Fe₂CoB₂ (Immm) by DFT (LDA) → magnetization M 0.70 μB/atom
Sc₂GaAlN₄ (I-4) by DFT (LDA) → hole conductivity effective mass (directional harmonic mean) 2.619 m_e
ZrCd₂ (I4₁/amd) by DFT-r2SCAN → volume per atom 21.3 Å3/atom
TiZrPtS₆ (P3m1), at 3 GPa by r2SCAN+D3(BJ) → volumetric strain -6.321 %